{"compound": "W_Mo in MoSi2(112) (tetragonal, Si-terminated, site depth 1.1 Å)", "method": "rev-vdW-DF2", "remark": "this method missed its lab check on pure metals", "substitution energy (W taken from solid W, Mo returned to solid Mo) [eV]": 0.48, "segregation energy (from the like site 5.0 Å deep, negative if this site is favored) [eV]": 0.02}
{"compound": "one Ti-for-Si substitution 4.5 Å deep in CoSi2(111) with Si termination", "method": "RPBE on rescaled rev-vdW-DF2 geometries", "remark": "the same calculation in rev-vdW-DF2 missed its lab check on pure metals; the thin clean slab is slightly more stable with its upper planes slid", "substitution energy (Ti taken from solid Ti, Si returned to solid Si) [eV]": -0.13, "segregation energy (from the like site 6.1 Å deep, negative if this site is favored) [eV]": 0.04}
{"compound": "Ta in place of one Al atom in the top plane of the Al-terminated RuAl(100) surface", "method": "rev-vdW-DF2", "remark": "this method missed its lab check on pure metals", "substitution energy (Ta taken from solid Ta, Al returned to solid Al) [eV]": 1.02, "segregation energy (from the like site 5.8 Å deep, negative if this site is favored) [eV]": 1.49}
{"compound": "Al in place of one W atom 3.1 Å below the Si-terminated tetragonal WSi2(112) surface", "method": "rev-vdW-DF2", "remark": "this method missed its lab check on pure metals", "substitution energy (Al taken from solid Al, W returned to solid W) [eV]": 1.98, "segregation energy (from the like site 5.1 Å deep, negative if this site is favored) [eV]": -0.22}
{"compound": "I in place of one Ir atom 4.6 Å below the stepped Ir(211) surface", "method": "BEEF-vdW on rescaled rev-vdW-DF2 geometries", "remark": "the same calculation in rev-vdW-DF2 missed its lab check on pure metals", "substitution energy (I taken from gaseous HI minus ½ H2, Ir returned to solid Ir) [eV]": 4.54}
{"compound": "F substituting for one Rh atom 2.2 Å beneath the stepped Rh(211) surface", "method": "RPBE on rescaled rev-vdW-DF2 geometries", "remark": "the same calculation in rev-vdW-DF2 missed its lab check on pure metals", "substitution energy (F taken from gaseous HF minus ½ H2, Rh returned to solid Rh) [eV]": 3.59, "segregation energy (from the like site 4.5 Å deep, negative if this site is favored) [eV]": -0.28}
{"compound": "substitutional Mo at the Ta site 4.0 Å below the Al-terminated Al3Ta(110) surface", "method": "rev-vdW-DF2", "remark": "this method missed its lab check on pure metals", "substitution energy (Mo taken from solid Mo, Ta returned to solid Ta) [eV]": 0.00}
{"compound": "NiSi(111) slab with one Mg atom substituted at the Ni site 1.7 Å below its Ni/Si-terminated surface", "system": "indexed with b < a < c, Mg off-site after relaxation", "method": "r²SCAN+rVV10 on rescaled rev-vdW-DF2 geometries", "remark": "the same calculation in rev-vdW-DF2 missed its lab check on pure metals; a host atom moved far off its site; metastable, as a structure with a displaced host atom lies lower", "substitution energy (Mg taken from solid Mg, Ni returned to ferromagnetic solid Ni) [eV]": 1.88, "segregation energy (from the like site 4.0 Å deep, negative if this site is favored) [eV]": -0.81}
{"compound": "Zn in place of one Rh atom 0.5 Å below the Si-terminated MnP-type RhSi(011) surface", "system": "axes b < a < c", "method": "r²SCAN+rVV10 on rescaled rev-vdW-DF2 geometries", "remark": "the same calculation in rev-vdW-DF2 missed its lab check on pure metals", "substitution energy (Zn taken from solid Zn, Rh returned to solid Rh) [eV]": 1.64, "segregation energy (from the like site 3.3 Å deep, negative if this site is favored) [eV]": -0.29}
{"compound": "I in place of one Si atom 0.6 Å below the Si-terminated C54-TiSi2(111) surface", "system": "axes a < b < c, I relaxes off the site", "method": "RPBE on rescaled rev-vdW-DF2 geometries", "remark": "the same calculation in rev-vdW-DF2 missed its lab check on pure metals; the clean surface is partly reconstructed", "substitution energy (I taken from gaseous HI minus ½ H2, Si returned to solid Si) [eV]": -0.30, "segregation energy (from the like site 4.4 Å deep, negative if this site is favored) [eV]": -3.51}
{"compound": "Cu substituting for one Mo atom in the first layer of the Mo(100) surface", "method": "RPBE on rescaled rev-vdW-DF2 geometries", "remark": "the same calculation in rev-vdW-DF2 missed its lab check on pure metals; run without spin, though it may be magnetic", "substitution energy (Cu taken from solid Cu, Mo returned to solid Mo) [eV]": -0.61, "segregation energy (from the like site 4.6 Å deep, negative if this site is favored) [eV]": -1.88}
{"compound": "Al3Sc(111) slab with one Nb atom substituted at the Al site 4.9 Å below its Al/Sc-terminated surface", "method": "RPBE on rescaled rev-vdW-DF2 geometries", "remark": "the same calculation in rev-vdW-DF2 missed its lab check on pure metals", "substitution energy (Nb taken from solid Nb, Al returned to solid Al) [eV]": 1.08}
{"compound": "S in place of one W atom 3.1 Å below the W(100) surface", "method": "rev-vdW-DF2", "remark": "this method missed its lab check on pure metals", "substitution energy (S taken from gaseous H2S minus H2, W returned to solid W) [eV]": 1.90, "segregation energy (from the like site 4.6 Å deep, negative if this site is favored) [eV]": -0.72}
{"compound": "one Mo-for-Si substitution 0.4 Å deep in TaSi2(10-12) with Si termination", "method": "rev-vdW-DF2", "remark": "this method missed its lab check on pure metals", "substitution energy (Mo taken from solid Mo, Si returned to solid Si) [eV]": 2.24, "segregation energy (from the like site 4.2 Å deep, negative if this site is favored) [eV]": 0.13}
{"compound": "IrAl(110) slab with one Sn atom substituted at the Al site 2.2 Å below its Al/Ir-terminated surface", "method": "rev-vdW-DF2", "remark": "this method missed its lab check on pure metals", "substitution energy (Sn taken from solid α-Sn, Al returned to solid Al) [eV]": 2.47, "segregation energy (from the like site 4.4 Å deep, negative if this site is favored) [eV]": -0.38}
{"compound": "substitutional As at the Mo site 1.5 Å below the Si-terminated Mo3Si(110) surface", "system": "arsenic relaxes away from the ideal site", "method": "rev-vdW-DF2", "remark": "this method missed its lab check on pure metals", "substitution energy (As taken from gaseous AsH3 minus 3/2 H2, Mo returned to solid Mo) [eV]": -0.27, "segregation energy (from the like site 4.1 Å deep, negative if this site is favored) [eV]": -1.20}
{"compound": "Ti-doped Cu(110) (one substitutional dopant, site 3.7 Å below the surface)", "method": "RPBE on rescaled rev-vdW-DF2 geometries", "remark": "the same calculation in rev-vdW-DF2 missed its lab check on pure metals", "substitution energy (Ti taken from solid Ti, Cu returned to solid Cu) [eV]": 0.26}
{"compound": "single As-for-Si substitution in the terminating Si plane of NbSi2(10-12)", "method": "BEEF-vdW on rescaled rev-vdW-DF2 geometries", "remark": "the same calculation in rev-vdW-DF2 missed its lab check on pure metals", "substitution energy (As taken from gaseous AsH3 minus 3/2 H2, Si returned to solid Si) [eV]": -1.55, "segregation energy (from the like site 4.1 Å deep, negative if this site is favored) [eV]": -1.21}
{"compound": "substitutional Mg at the Ni site 3.8 Å below the Si-terminated NiSi2(111) surface", "method": "RPBE on rescaled rev-vdW-DF2 geometries", "remark": "the same calculation in rev-vdW-DF2 missed its lab check on pure metals; metastable, as a structure with a displaced host atom lies lower", "substitution energy (Mg taken from solid Mg, Ni returned to ferromagnetic solid Ni) [eV]": 3.69}
{"compound": "Ge substituting for one Ru atom in the first layer of the Ru(10-10) surface", "method": "BEEF-vdW on rescaled rev-vdW-DF2 geometries", "remark": "the same calculation in rev-vdW-DF2 missed its lab check on pure metals", "substitution energy (Ge taken from solid Ge, Ru returned to solid Ru) [eV]": -1.69, "segregation energy (from the like site 4.6 Å deep, negative if this site is favored) [eV]": -1.95}
{"compound": "I in place of one Al atom 4.7 Å below the Al(111) surface", "method": "BEEF-vdW on rescaled rev-vdW-DF2 geometries", "remark": "the same calculation in rev-vdW-DF2 missed its lab check on pure metals", "substitution energy (I taken from gaseous HI minus ½ H2, Al returned to solid Al) [eV]": 2.74}
{"compound": "F-substituted Ti5Si3(0001) (one Si replaced in the terminating Si/Ti plane)", "system": "fluorine relaxes away from the ideal site", "method": "BEEF-vdW on rescaled rev-vdW-DF2 geometries", "remark": "the same calculation in rev-vdW-DF2 missed its lab check on pure metals; metastable, as the impurity lies over 1 eV lower away from the site", "substitution energy (F taken from gaseous HF minus ½ H2, Si returned to solid Si) [eV]": 0.05}
{"compound": "CoAl(110) slab with one Cl atom substituted at the Al site 2.1 Å below its Al/Co-terminated surface", "method": "r²SCAN+rVV10 on rescaled rev-vdW-DF2 geometries", "remark": "the same calculation in rev-vdW-DF2 missed its lab check on pure metals; the slab may have a lower magnetic state", "substitution energy (Cl taken from gaseous HCl minus ½ H2, Al returned to solid Al) [eV]": 5.10, "segregation energy (from the like site 4.1 Å deep, negative if this site is favored) [eV]": -1.04}